DFT results

amorphous silicon-arsenic-sulfur (20 at.% Si, 26 at.% As and 54 at.% S); a learned potential; density 2.348 g/cm³; number density 33.348 atoms/nm³; mean coordination 2.670